First-principles data

Crystal  Space group  Case  Functional  Remark  Result
Sn5Ge11  P-4m2  neutral Sn vacancy (site 3 of 3), 32-atom cell, Sn-rich  SCAN+rVV10  doubtful: it includes the strain energy of another functional's geometry  formation enthalpy 1.79 eV
LaAg3Al2  P6/mmm  substitutional Au impurity at the Ag site, Au doping level: 5.56%  DFT-r2SCAN  -  lattice parameter a 5.754 angstrom; c lattice constant 4.241 angstrom; average nearest-neighbor distance at the 8-coordinate dopant site 2.775 angstrom; relative change in volume per atom -0.053 %
MnCo3Ga4  P4/mmm  (110) facet, t_film = 3.9 Å  DFT-PBEsol  -  density of states within about 0.2 eV of the Fermi energy 1.381 states/eV per atom; spin polarisation of the electronic states near the Fermi level -63.24 %; highest spin moment of any atom 3.504 μB
HfSeH2  R3m  neutral Hf monovacancy, pure-element reservoirs, 32-atom supercell  PET-OMat-S (machine-learned potential)  -  formation enthalpy 5.54 eV
Ti2ZnAl3  -  slab model of the (100) surface, thickness ≈ 8 Å, indices referred to the ordered cell, Sn substituted for the outermost Al  TM  -  work function φ 4.44 eV
Lu3Sc3In2O  Fmm2  -  WC  doubtful: it includes the strain energy of another functional's geometry  formation energy from the elements -0.97 eV/atom
SrMgPdGe2  I-4m2  -  MACE-MPA-0 (machine-learned potential)  -  frequency of the lowest Γ-point optical mode (negative values denote imaginary frequencies) 64.10 cm^-1
Ti3Rh4Pd  P4/mmm  -  WC  doubtful: the average over energy may be far from the value at the Fermi level itself, and can even change the other way  density of states within about 0.4 eV of the Fermi energy 0.648 states/eV per atom
CaIn2Ir4Sn4  I-42m  (001) facet, t_film = 9.6 Å  DFT-r2SCAN  -  work function φ 4.69 eV
GaAlNAs  P2221  neutral As vacancy, 32-atom cell, from the pure elements  DFT-r2SCAN  -  formation enthalpy 0.13 eV
Y2RuNi  Fm-3m  -  SevenNet-0 (machine-learned potential)  -  average volume per atom 19.8 A^3/atom
Cs2Ag4BrCl5  Amm2  -  DFT-r2SCAN  -  mixing enthalpy with respect to Cmcm CsAg2Br3 and Cmcm CsAg2Cl3 0.273 meV atom⁻¹
Ir3Rh  I4/mmm  (100) surface, 5.7 Å film  DFT-HSE06  -  work function φ 5.34 eV
K3PdH5  P4/mbm  -  HISS  -  computed largest E_g near the Fermi energy 4.668 eV; computed energy of the lowest unoccupied state relative to the highest occupied state 4.668 eV
BaZnSe2  P42/m  substitutional Ga impurity at the Zn site, 1 out of 8  DFT-HSE06  -  substitution energy E_sub 1.62 eV
GaSnTe  R-3m  -  HSE06+D3(BJ)  -  density of states within about 0.2 eV of the Fermi energy 0.025 states/eV per atom
Ca2NH  Fd-3m  (110) facet, t_film = 8.8 Å  r2SCAN+D3(BJ)  -  ionization potential 2.28 eV
CaSiN2  I-42d  (110) facet, t_film = 9.2 Å  HSEsol  doubtful: it includes the strain energy of another functional's geometry  surface energy 1.69 J/m2
Bi2Te3  -  neutral Bi monovacancy (5-fold site) in a sheet, 30 atoms per supercell  BLYP  -  CBM depth below vacuum 3.90 eV
Sr3MoO6  R-3  -  DFT-HSE06  -  lattice parameter a 9.792 angstrom; c lattice constant 11.44 angstrom
NbMo4Cr  P4/mmm  (110) surface, 8.8 Å film  DFT-PBEsol  -  density of states within about 0.2 eV of the Fermi energy 0.870 states/eV per atom
BaRh6Ge4  P-6m2  neutral Rh monovacancy (5-fold site), 33 atoms per supercell  DFT-r2SCAN  -  density of states within about 0.4 eV of the Fermi energy 0.389 states/eV per atom
Heusler TiCo2Al  Fm-3m  Re substituting for Al, 1 in 8  DFT-PBEsol  -  lattice parameter a 5.786 angstrom; average nearest-neighbor distance at the 8-coordinate dopant site 2.498 angstrom; relative change in volume per atom 1.278 %
PbTaNbV2O11  R3m  -  DFT-r2SCAN  -  average volume per atom 15.2 A^3/atom